DFT results

[PBEsol] BN, sheet: CBM depth below vacuum = 1.25 eV
[rSCAN] WSSe, 2D form, on the lattice of TiSSe (remark: doubtful): CBM depth below vacuum = 4.87 eV